Calculated properties

Task: estimate the r2SCAN+SOC result for lead incorporated on the gallium sublattice in Ga2Hf6Ru (space group P-62m) (1 in every 6 substituted).
Answer: density of states N(E) averaged over approximately EF ± 0.4 eV 0.868 states/eV per atom

Task: estimate the r²SCAN result for rhodium incorporated on the iridium sublattice (site 2 of 3) in Ir5PtW2 (space group Amm2) (1 in every 20 substituted).
Answer: unit cell dimension a 4.413 Å, b 5.534 Å, c lattice constant 9.536 Å, average nearest-neighbor distance at the 12-coordinate dopant site 2.741 Å and ΔV/V (per-atom volumes) -0.107 %

Task: estimate the SevenNet-l3i5 (machine-learned potential) result for Co4CuSc5 (space group P4/mmm).
Answer: elastic constant C44 23.84 GPa, Poisson's ratio νH in the Hill approximation 0.382, polycrystalline longitudinal sound velocity 5.253 km s⁻¹, polycrystalline transverse sound velocity 2.294 km s⁻¹ and Debye temperature from elastic constants 308.2 K

Task: estimate the rVV10 result for HfZr4Se7Te3 (space group P3m1).
Answer: G_VRH 19.77 GPa, polycrystalline Young's modulus (Hill) 49.27 GPa, elastic constant C11 86.63 GPa, elastic constant C12 19.35 GPa, elastic constant C13 13.25 GPa and elastic constant C33 43.29 GPa

Task: estimate the GGA-PBEsol result for a (100)-oriented film of BaCuFS (thickness ~8 Å, Cl replacing the outermost F atoms).
Answer: mean nearest-neighbour (NN) spacing 2.461 Å, height difference Δz between the highest and lowest atoms 8.035 Å and dNN between a substituted site and the rest of the film 2.946 Å

Task: estimate the MACE-MPA-0 (machine-learned potential) result for Co2Sc3Si4 (space group C2/m).
Answer: bulk modulus K 125 GPa

Q: What does r²SCAN give for the (11-20) surface of Ir3RhCo4 (space group R3m) (4.0 Å film) (remark: doubtful)?
A: The magnetic moment is 0.91 μB/atom.

Task: estimate the GGA-PBEsol result for a (10-10) slab of BiGaTe2 (space group R-3m) (d_slab = 7.6 Å).
Answer: conduction band minimum below the vacuum level 4.15 eV